First-principles data

compound; space group; case; method; remark; result
MgZnF₄; Cmmm; shear strain of +3% between the [010] and [001] directions; PBE; -; "mean nearest-neighbour distance 2.022 Å; shortest F nearest-neighbour distance 2.011 Å; longest center-to-vertex distance in the F coordination polyhedron 2.093 Å"
Fe₂Co₂PdNi₃; Pmm2; -; MACE-MPA-0 (machine-learned potential); -; lowest zone-center optical phonon frequency (negative if imaginary) 129.6 cm⁻¹
ThGd; Pm-3m; -; PBEsol+U; not the ground state; "DOS near E_F (about ±0.2 eV) 1.754 states/eV per atom; mean Fermi velocity ⟨v_F⟩ 3.468 10⁵ m/s; spin polarization around the Fermi energy -7.43 %; largest atomic spin magnetic moment 6.992 μB"
ScGa₂AlN₄; P-42m; -; r2SCAN; -; θ_D from the mean sound velocity 607.5 K